First-principles data

With RPBE, we obtain for Cu3Au-type TiIr3 (remark: not checked against measurements) an areal ballistic conductance for transport normal to the (001) plane of 0.962 ×10¹⁵ S/m², an areal ballistic conductance for transport normal to the (110) plane of 0.925 ×10¹⁵ S/m², an areal ballistic conductance for transport normal to the (111) plane of 0.941 ×10¹⁵ S/m² and a ballistic conductance per area, mean over all planes of 0.943 ×10¹⁵ S/m².
With r²SCAN+rVV10, we obtain for a full inhibitor layer of butyl(dimethylamino)dimethylsilane (bound by SiMe2(nBu)(NMe2) + H* → SiC6H15* + C2H7N) on a-Al2O3 slab with 7.2 surface OH per nm² (1.11 nm² surface unit cell, packing density 2.7 molecules/nm²) (remark: one patch of a glass that a learned potential made; the slab has a lower form) a ⟨d(Si–O)⟩ for bonds to the surface of 1.64 Å, a mean Bader charge of the largest adsorbed fragment of a molecule of 0.83 e and a change in the cell's dipole moment from the uninhibited surface (positive if its positive end points outward) of -0.11 e Å.
Calculations on an I atom (in H2ISi; bonded to Si, and to Si of the surface) of reacted SiH2I2 (split into H2ISi (on Si) and I (on Si)) on unpassivated silicon (100) in the p(2×2) tilted-dimer structure (areal coverage of 0.85 per square nanometer) with r²SCAN on r²SCAN+rVV10 geometries (remark: other products may be lower) yield a ground-state QTAIM charge of I of -0.43 e, a Bader charge of I with the core hole (hole charge included) of 0.08 e and a gain in QTAIM electron population of the adsorbate due to the core hole (exaggerates the charge transfer) of 0.45.
With HSE06 on r²SCAN+rVV10 geometries, we obtain for AbA-BcB-CaC-AbA-BcB-CaC stacked 6-layer MoSe2 (bottom-up stacking notation, uppercase anions) (remark: not checked against measurements) a calculated band gap of 1.42 eV.